Q: What does B3LYP-D4/C-PCM give for the second transition state in the aqueous cleavage of the Si-O bond of Si(NH2)(OH)2-OSiH3 (a cluster model of silicon oxynitride) by F⁻ with NH4⁺ (3 further explicit waters, etchant at 1 mol/L, its parts already together, associative path; at this point: Si-O breaks)?
A: The distance between the central Si and the leaving O is 2.393 Å and the absolute value of the imaginary frequency is 97 cm^-1.